Computed values

r2SCAN run on AmI₂ (space group P2₁/c) finished: calculated band gap E_g = 1.26 eV